| formula | space group | theory | bulk modulus B [GPa] | expt. |
|---|---|---|---|---|
| Rb$_{8}$Zn$_{11}$GeS$_{16}$ | C2, monoclinic | DFT (r2SCAN) | 31 | - |
| Sr31Mg16Sb32 | Cm | DFT (r2SCAN) | 32 | - |
| TiVMoN3 | P-62c | DFT (r2SCAN) | 344 | - |
| CaZr2C2O | P4/nmm | DFT (r2SCAN) | 177 | - |
| Zr$_{2}$AgH$_{3}$ (zirconium silver hydride) | P4/nmm, tetragonal | DFT (r2SCAN) | 130 | - |
| AcCuBi$_{2}$ intermetallic | I4/mmm, tetragonal | r2SCAN+rVV10 | 61 | - |
| 3R-indium zinc sulfide | - | r2SCAN+rVV10 | 52 | - |
| NbMo2O3 | P4/mmm | DFT-PBEsol | 290 | - |
| yttrium monosilicide (YSi) | I4$_{1}$/amd, tetragonal | r2SCAN+rVV10 | 92 | - |
| Hf$_{7}$TeO$_{16}$ | C2, monoclinic | DFT (r2SCAN) | 94 | - |
| Ti$_{2}$Hg$_{2}$O (titanium mercury oxide) | P-3m1, trigonal | DFT (r2SCAN) | 117 | - |
| lanthanum dioxymonocyanamide (La$_{2}$O$_{2}$(CN$_{2}$)) | Cmce, orthorhombic | DFT (r2SCAN) | 106 | - |
| LuAlO3 | P21/m | DFT (r2SCAN) | 177 | - |
| Rb$_{2}$Zn$_{3}$Mo$_{6}$O$_{16}$ (rubidium zinc molybdenum oxide) | P-3m1, trigonal | DFT (r2SCAN) | 115 | - |
| NbTeI$_{3}$ | P2/c, monoclinic | r2SCAN+rVV10 | 16 | - |
| TaMo7Ge8Si8 | P4mm | DFT (r2SCAN) | 183 | - |
| ThCr2Si2-type LaIr$_{2}$Si$_{2}$ | - | DFT (r2SCAN) | 156 | - |
| BaLaHOF$_{2}$ | P4/nmm, tetragonal | r2SCAN+rVV10 | 75 | - |
| Cu$_{2}$Ta$_{3}$S$_{6}$ (copper tantalum sulfide) | P6$_{3}$/mmc, hexagonal | DFT (r2SCAN) | 111 | - |
| SnTa$_{2}$O$_{6}$ (tin tantalum oxide) | P31m, trigonal | DFT (r2SCAN) | 54 | - |
| Li$_{4}$Ba$_{6}$Mg$_{2}$NF$_{17}$ | P4/mmm, tetragonal | DFT (r2SCAN) | 82 | - |
| PbHfO3 | R3c | DFT (r2SCAN) | 95 | PbHfO3 (orthorhombic perovskite, Pbam): bulk modulus = 142 GPa |
| CsKCa$_{6}$Ge$_{2}$As$_{2}$ | P2/m, monoclinic | DFT (r2SCAN) | 20 | - |
| GaAlTe2 | P-1 | r2SCAN+rVV10 | 23 | - |